| Compound | Space group | System | Method | Remark | Result |
|---|---|---|---|---|---|
| wurtzite InN | - | sheared by +4.5% between the [11-20] and [1-100] axes | DFT-PBEsol | - | energy relative to the unstrained cell 5.211 meV/atom; shear stress 2.419 GPa |
| NiTi | P31m | -1% uniaxial strain along [0001] | EAM (force field) | doubtful | energy relative to the unstrained cell 1.031 meV/atom; uniaxial stress, positive in tension -2.357 GPa |
| trigonal Sn2WMoS8 | P3m1 | uniaxial strain ∥ [1-100]: -1.5%, transverse dimensions constant | rev-vdW-DF2 | - | energy relative to the unstrained cell 2.751 meV/atom; uniaxial stress, positive in tension -2.817 GPa |
| tetragonal Ru2Al3 | I4/mmm | uniaxial strain ∥ [100]: +1.5% | DFT-PBEsol | - | energy relative to the unstrained cell 2.534 meV/atom; uniaxial stress, positive in tension 3.988 GPa |
| monoclinic In3GaAl4SbAs7 | Pm | +3.6% isotropic strain within the (100) plane | DFT-r2SCAN | - | energy relative to the unstrained cell 22.25 meV/atom; mean in-plane stress, positive in tension 3.740 GPa |
| K6AsBi | P-6m2 | -0.5% biaxial strain in the (10-10) plane | DFT-PBEsol | - | energy relative to the unstrained cell 0.170 meV/atom; mean in-plane stress, positive in tension -0.122 GPa |
| hexagonal Ba2CuAgSb2 | P-6m2 | uniaxial strain ∥ [11-20]: -2% | DFT-r2SCAN | - | energy relative to the unstrained cell 3.515 meV/atom; uniaxial stress, positive in tension -1.795 GPa |
| triclinic C10H14O4Pt | P-1 | -2.4% isotropic strain within the (001) plane | r2SCAN+D3(BJ) | - | energy relative to the unstrained cell 0.997 meV/atom; mean in-plane stress, positive in tension -0.844 GPa |
| RuCo5Cu2 | P-6m2 | +3.38% shear strain between [11-20] and [0001] | MACE-MPA-0 (machine-learned potential) | - | energy relative to the unstrained cell 2.712 meV/atom; shear stress 2.161 GPa |
| trigonal Co2Pt | P-3m1 | +1% isotropic strain within the (0001) plane | MACE-MPA-0 (machine-learned potential) | - | energy relative to the unstrained cell 3.722 meV/atom; mean in-plane stress, positive in tension 4.481 GPa |
| monoclinic Ca2Pt2In | C2/c | (100) biaxial strain, ε_∥ = +1.5%, ε_⊥ = 0 | SevenNet-0 (machine-learned potential) | - | energy relative to the unstrained cell 4.472 meV/atom; mean in-plane stress, positive in tension 1.925 GPa |
| BaAg2GeSe3S | Cm | +0.75% biaxial strain in the (010) plane | DFT-r2SCAN | - | energy relative to the unstrained cell 0.554 meV/atom; mean in-plane stress, positive in tension 0.512 GPa |
| tetragonal CsCuCoS2 | I-4m2 | uniaxial strain ∥ [001]: +4.5%, transverse dimensions constant | MACE-MPA-0 (machine-learned potential) | - | energy relative to the unstrained cell 7.193 meV/atom; uniaxial stress, positive in tension 2.281 GPa |
| high-pressure UO3 | - | sheared by +5.4% between the [100] and [010] axes | LDA+U | - | energy relative to the unstrained cell 11.68 meV/atom; shear stress 5.109 GPa |
| černýite (Cu2CdSnS4) | - | uniaxial strain ∥ [110]: -0.5% | DFT-r2SCAN | - | energy relative to the unstrained cell 0.155 meV/atom; uniaxial stress, positive in tension -0.395 GPa |
| hexagonal KSrCO3F | P-6m2 | -3% isotropic strain within the (0001) plane | WC | - | energy relative to the unstrained cell 11.81 meV/atom; mean in-plane stress, positive in tension -4.285 GPa |